DFT results

| crystal | system | theory | remark | result |
|---|---|---|---|---|
| a-In–Ga–Zn–O with cation ratio In:Ga:Zn = 4:1:1 | O atom (bonded to 2 In, 1 Ga and 1 Zn; 2.59 Å from the defect) at interstitial H (charge +1; as a hydroxyl; nearest metals Zn at 2.2 Å, Zn at 2.3 Å, In at 2.7 Å, In at 2.7 Å and In at 2.8 Å) | HSE06 on r2SCAN geometries | such values missed their lab check; a learned potential made the glass; includes a lasting rearrangement of the glass | ¹⁷O quadrupolar coupling constant C_Q 2.45 MHz |
| InGaZnO4 (amorphous, low density, 5.24 g/cm³) | O atom (bonded to 2 In and 2 Zn at 1.92 to 2.23 Å), quenched, defect-free, sample ID 5 | r2SCAN with semicore states | such values missed their lab check; a learned potential made the glass | ¹⁷O quadrupolar coupling constant C_Q 1.63 MHz |
| a-In–Ga–Zn–O with cation ratio In:Ga:Zn = 2:1:1 | O atom (bonded to 1 Ga and 2 Zn at 1.83 to 1.93 Å), quenched, defect-free, sample ID 3 | HSE06 on r2SCAN geometries | such values missed their lab check; a learned potential made the glass | ¹⁷O quadrupolar coupling constant C_Q 5.10 MHz |
| amorphous Ga-Zn oxide (Ga:Zn = 1:1) | O atom (bonded to 1 Ga and 3 Zn; 4.00 Å from the defect) at an O vacancy (charge 0; the missing O was bonded to 2 Ga and 1 Zn; nearest metals Zn at 1.6 Å, Ga at 1.6 Å, Ga at 2.7 Å, Zn at 3.7 Å and Ga at 3.7 Å) | DFT (r2SCAN) | such values missed their lab check; a learned potential made the glass | ¹⁷O quadrupolar coupling constant C_Q -4.55 MHz; electric field gradient asymmetry parameter 0.21 |
| amorphous In-Ga oxide (In:Ga = 1:1) | O atom (bonded to 2 In and 1 Ga; 3.17 Å from the defect) at an O vacancy holding one H (charge +1; as H on metal; the missing O was bonded to 1 In and 2 Ga; nearest metals Ga at 1.8 Å, In at 2.0 Å, Ga at 2.7 Å, Ga at 3.0 Å and In at 3.2 Å) | DFT (r2SCAN) | such values missed their lab check; a learned potential made the glass; the sign means little, as η is near 1 | ¹⁷O quadrupolar coupling constant C_Q 4.26 MHz; electric field gradient asymmetry parameter 0.93 |
| a-In–Ga–Zn–O with cation ratio In:Ga:Zn = 4:2:3 | O atom (bonded to 1 Ga and 2 Zn; to 1 In, 1 Ga and 2 Zn without the defect; 3.01 Å from the defect) at an O vacancy (charge +2; the missing O was bonded to 1 In, 2 Ga and 1 Zn; nearest metals In at 2.2 Å, Ga at 2.2 Å, Ga at 2.4 Å, Zn at 3.1 Å and Ga at 3.2 Å) | HSE06 on r2SCAN geometries | such values missed their lab check; a learned potential made the glass; the structure isn't a minimum in HSE06 | ¹⁷O quadrupolar coupling constant C_Q 3.80 MHz |
| amorphous In-Zn oxide (In:Zn = 1:3) | O atom (bonded to 2 In and 2 Zn at 1.90 to 2.18 Å), defect-free, quenched sample 3 | r2SCAN with semicore states | such values missed their lab check; a learned potential made the glass; the sign means little, as η is near 1 | ¹⁷O quadrupolar coupling constant C_Q 1.97 MHz |
| amorphous GaZnO_x (Ga/Zn = 2/1) | O atom (bonded to 3 Ga at 1.85 to 1.91 Å), quenched, defect-free, sample ID 1 | HSE06 on r2SCAN geometries | such values missed their lab check; a learned potential made the glass | ¹⁷O quadrupolar coupling constant C_Q 5.38 MHz |
| am-Ga2O3 | O atom (bonded to 3 Ga; 2.82 Å from the defect) at an O vacancy (charge 0; the missing O was bonded to 4 Ga; nearest metals Ga at 1.4 Å, Ga at 2.0 Å, Ga at 2.1 Å, Ga at 2.2 Å and Ga at 3.4 Å) | LAK on r2SCAN geometries | such values missed their lab check; a learned potential made the glass; the sign means little, as η is near 1 | ¹⁷O quadrupolar coupling constant C_Q 4.12 MHz |
| a-In–Ga–Zn–O with cation ratio In:Ga:Zn = 1:3:2 | O atom (bonded to 2 In and 2 Ga; 3.36 Å from the defect) at interstitial H (charge -1; as H on metal; nearest metals Ga at 1.5 Å, Zn at 2.6 Å, Ga at 3.0 Å, Ga at 3.0 Å and Ga at 3.1 Å) | HSE06 on r2SCAN geometries | such values missed their lab check; a learned potential made the glass; usually not the lowest form at this charge | ¹⁷O quadrupolar coupling constant C_Q -0.62 MHz |
| a-In–Ga–Zn–O with cation ratio In:Ga:Zn = 1:1:2 | O atom (bonded to 1 Ga and 2 Zn at 1.83 to 1.99 Å), quenched, defect-free, sample ID 5 | HSE06 on r2SCAN geometries | such values missed their lab check; a learned potential made the glass | ¹⁷O quadrupolar coupling constant C_Q 5.47 MHz |
| a-In–Ga–Zn–O with cation ratio In:Ga:Zn = 1:1:4 | O atom (bonded to 1 In and 3 Zn; 3.73 Å from the defect) at interstitial H (charge +1; as a hydroxyl; nearest metals In at 2.5 Å, Zn at 2.5 Å, Zn at 2.5 Å, Zn at 2.7 Å and In at 2.8 Å) | HSE06 on r2SCAN geometries | such values missed their lab check; a learned potential made the glass; includes a lasting rearrangement of the glass | ¹⁷O quadrupolar coupling constant C_Q 3.06 MHz |
| am-In2O3 | O atom (bonded to 3 In; to 4 In without the defect; 3.10 Å from the defect) at an O vacancy (charge 0; the missing O was bonded to 4 In; nearest metals In at 1.8 Å, In at 2.2 Å, In at 2.9 Å, In at 3.0 Å and In at 3.1 Å) | HSE06 on r2SCAN geometries | such values missed their lab check; a learned potential made the glass; it may ionize in a larger cell; includes a lasting rearrangement of the glass | ¹⁷O quadrupolar coupling constant C_Q 5.18 MHz |
| amorphous In-Ga-Zn oxide (In:Ga:Zn = 2:3:1) | O atom (bonded to 1 In, 2 Ga and 1 Zn; 3.72 Å from the defect) at interstitial H (charge -1; as H on metal; nearest metals Ga at 1.5 Å, Ga at 1.9 Å, Ga at 3.1 Å, Ga at 3.6 Å and In at 3.8 Å) | HSE06 on r2SCAN geometries | such values missed their lab check; a learned potential made the glass; usually not the lowest form at this charge; includes a lasting rearrangement of the glass | ¹⁷O quadrupolar coupling constant C_Q 3.41 MHz |
| amorphous In-Ga-Zn oxide (In:Ga:Zn = 2:2:1) | O atom (bonded to 1 In, 1 Ga and 1 Zn; 3.54 Å from the defect) at interstitial H (charge +1; as a hydroxyl; nearest metals Ga at 2.4 Å, Ga at 2.4 Å, In at 2.9 Å, In at 3.1 Å and Ga at 3.1 Å) | HSE06 on r2SCAN geometries | such values missed their lab check; a learned potential made the glass | ¹⁷O quadrupolar coupling constant C_Q 5.85 MHz |
| a-In–Ga–Zn–O with cation ratio In:Ga:Zn = 3:1:2 | O atom (bonded to 3 In and 1 Zn; 3.12 Å from the defect) at interstitial H (charge -1; as a hydroxyl; nearest metals Zn at 2.3 Å, Ga at 2.4 Å, Zn at 2.7 Å, In at 2.8 Å and Ga at 2.8 Å) | HSE06 on r2SCAN geometries | such values missed their lab check; a learned potential made the glass; it may ionize in a larger cell; metals trap two of the electrons, and in HSE06 such forms are almost never as stable as charge +1; includes a lasting rearrangement of the glass | ¹⁷O quadrupolar coupling constant C_Q 2.16 MHz |
| a-In–Ga–Zn–O with cation ratio In:Ga:Zn = 2:1:3 | O atom (bonded to 2 In, 1 Ga and 1 Zn; 3.31 Å from the defect) at an O vacancy holding one H (charge +1; as H on metal; the missing O was bonded to 2 In and 1 Zn; nearest metals Zn at 1.8 Å, In at 2.0 Å, In at 2.3 Å, In at 3.3 Å and Zn at 3.5 Å) | LAK on r2SCAN geometries | such values missed their lab check; a learned potential made the glass | ¹⁷O quadrupolar coupling constant C_Q 3.56 MHz |
| amorphous In-Ga oxide (In:Ga = 3:1) | O atom (bonded to 4 In; 3.99 Å from the defect) at an O vacancy holding two H (charge 0; as two H on metals; the missing O was bonded to 1 In and 2 Ga; nearest metals Ga at 1.9 Å, Ga at 2.0 Å, In at 2.3 Å, In at 3.2 Å and Ga at 3.2 Å) | DFT (r2SCAN) | such values missed their lab check; a learned potential made the glass | ¹⁷O quadrupolar coupling constant C_Q 1.70 MHz; electric field gradient asymmetry parameter 0.21 |
| amorphous InZnO_x (In/Zn = 1/2) | O atom (bonded to 1 In and 2 Zn; to 2 In and 2 Zn without the defect; 1.59 Å from the defect) at interstitial H (charge -1; as a hydroxyl; nearest metals In at 2.6 Å, Zn at 2.7 Å, In at 2.8 Å, Zn at 2.8 Å and Zn at 2.9 Å) | DFT (r2SCAN) | such values missed their lab check; a learned potential made the glass; metals trap two of the electrons, and in HSE06 such forms are almost never as stable as charge +1; includes a lasting rearrangement of the glass | ¹⁷O quadrupolar coupling constant C_Q -2.78 MHz; electric field gradient asymmetry parameter 0.81 |